Simulation summary

According to HISS, one extra H2O molecule (intact or dissociated into two OH groups) in low-density a-InGaZnO4 (5.24 g/cm³) (at a site beside a void where it rests at charge 0 as two hydroxyls, with O bonded to Zn at 2.04 Å, In at 2.21 Å, Zn at 2.27 Å, and O bonded to Zn at 1.98 Å, In at 2.15 Å) (remark: a learned potential made the glass; not checked against measurements, and a related check on crystals missed; one site in one model) has an E(2 OH) − E(intact molecule) of -0.58 eV.